Calculated properties

- H-covered Si(110), reaction GeH4(g) + H* → GeH3* + H2(g) (exchange with a surface group; the molecule's Ge atom gives one of its own H atoms to the leaving group, and takes the surface's) at a surface Si atom, 1.25 nm² cell: ωB97M-V//r²SCAN+rVV10 (remark: not checked against measurements) activation energy from the adsorbed state 2.24 eV, transition state energy with respect to the isolated reactants 2.05 eV, reverse barrier from the adsorbed products 2.28 eV, energetic span δE, max(E_j − E_i) with state j after state i, desorption included 2.24 eV
- Ru in P63/mmc, adsorbed atomic O on the (0001) surface, unreconstructed, with the A step (close-packed, with a square microfacet), on the vicinal (01-19) surface with terraces 10.5 Å wide on average, between A and B steps in turn, one O per 8.1 Å of step, with O at the step, in an fcc hollow, bonded to 1 Ru of the step's edge and 2 Ru of the terrace: GGA-PBEsol (remark: not checked against measurements; on a coarse k-mesh; may be a saddle) relative energy ΔE with respect to the preferred site at the step 0.53 eV